Simulation summary

Q: What does r2SCAN+rVV10 give for tetragonal (P42/nmc) HfO2 (clamped to the polar phase's (011) plane at -1% biaxial strain, in its own lowest orientation) (remark: this method missed its lab check; the tetragonal cell is distorted, and is tetragonal only on average)?
A: The one third of the trace of the static dielectric tensor at fixed strain is 24.8, the ε_⊥ at constant strain (4-fold axis in-plane) is 25.7, the minimum principal static dielectric constant (clamped, constant strain) is 17.9, the median principal value of the static relative permittivity tensor, constant strain is 25.7 and the ε_max^S (static, largest principal value) is 30.7.

Task: estimate the harmonic transition-state theory on r2SCAN+rVV10//rev-vdW-DF2 result for the surface reaction SiF3* → SiF2* + F* on the Si-terminated MnP-type RhSi(011) surface (axes b < a < c) (remark: the same calculation in rev-vdW-DF2 missed its lab check on barriers).
Answer: decadic logarithm of the forward rate coefficient in s⁻¹ at 200 °C 10.8, decadic logarithm of the forward rate coefficient in s⁻¹ at 300 °C 11.0, decadic logarithm of the forward rate coefficient in s⁻¹ at 400 °C 11.2 and log10 of the reverse rate constant in s⁻¹ at 300 °C, per site at unit coverages 8.0

Q: What does PBE0-D3(BJ) give for gaseous Ga(OAc)?
A: The μ is 0.58 D, the ε_HOMO is -6.96 eV, the calculated E_gap (HOMO-LUMO) is 5.50 eV, the zero-point correction is 132.5 kJ mol⁻¹, the S°_298 is 336 J/(mol K) and the strongest infrared absorption peak, harmonic wavenumber is 1516 cm⁻¹.

Task: estimate the r2SCAN molecular dynamics result for a knocked-on nitrogen atom in silicon nitride (β-Si3N4, 182-atom supercell, T = 0 K, single 20.6 eV recoil event, site not on a 3-fold axis, coordinated by 3 Si, initial velocity ≈3° from [0001] and 34° from the vector to a bonded atom, N lying 2.9 Å along and 0.1 Å off the recoil line).
Answer: time to peak potential energy 40.1 fs, distance of the primary knock-on atom (PKA) from its initial position when the potential energy is highest 1.75 Å, N–N distance of closest approach in the simulation cell 1.34 Å, d_min(N–Si) reached in the cell 1.28 Å and Si–Si distance of closest approach in the simulation cell 2.30 Å

Task: estimate the rev-vdW-DF2 result for the decomposition of chemisorbed or physisorbed NH2 to surface-bound NH and H on Al/Ir-terminated IrAl(110) (remark: not checked against measurements).
Answer: surface reaction energy ΔE, each adsorbate in its own cell -0.21 eV

Task: estimate the rev-vdW-DF2 result for solid-state W(C2HF6P)(CO)5 whose C2HF6P unit is written FC(F)(F)PC(F)(F)F in SMILES (molecular solid, P-1, 2 f.u. per primitive cell).
Answer: ρ 2.630 g/cm³ and lowest zone-centre optical phonon wavenumber 18 cm⁻¹

Q: What does r2SCAN+rVV10//rev-vdW-DF2 give for the reaction Ru(Me-amd)(CO)2* → Ru(Me-amd)(CO)* + CO* on Ru(0001) (Me-amd: N,N'-dimethylacetamidinate) (remark: the same calculation in rev-vdW-DF2 missed its lab check)?
A: The forward barrier E_a,fwd, referenced to the adsorbed reactant is 0.49 eV.

Task: estimate the ωB97M-V//ωB97X-D3(BJ) result for the reactant complex of the gas-phase reaction MoH2Cp2 + Si(OH)(NH2)3 → MoH2(OSi(NH2)3)Cp + CpH (singlet; second reactant: a molecular model of a silanol on nitride; surface modeled: silicon nitride) (remark: not checked against measurements).
Answer: relative enthalpy ΔH at 298 K (isolated reactants taken as zero) -36.9 kJ mol⁻¹